Computed values

α-cristobalite SiO2(101) slab with single (Q3) silanols at a coverage of 4.9 nm⁻², C atom (in a molecule with no bond to the surface; bonded to 3 H and C; one of 3 alike) of intact adsorbed NEt3, coverage 0.61 per nm² by HSE06 ΔSCF on r2SCAN+rVV10 geometries (remark: not checked against measurements) → core-level C 1s binding-energy shift (relative to C bonded to 3 H and C in gaseous NEt3) 0.03 eV